First-principles data

cerium-doped R3m InGaZnO₄ with a dopant concentration of 3.1×10²¹ cm⁻³ (25% of the indium sites), Ga/Zn layer-ordered crystal, periodic neutral dopants, pristine r2SCAN cell, no SOC by LAK on r2SCAN geometries (remark: not checked against measurements; dopant states pin the Fermi level, so the carrier count is an estimate) -> mean energy of the third-lowest majority-spin Ce f level in the conduction band (above the valence band edge) 4.81 eV, bottom of the third-lowest majority-spin Ce f level in the conduction band (above the valence band edge) 4.37 eV, top of the third-lowest majority-spin Ce f level in the conduction band (above the valence band edge) 5.07 eV, filling of the third-lowest majority-spin Ce f level in the conduction band 0.0 %, share on Ce of the third-lowest majority-spin Ce f level in the conduction band 94 %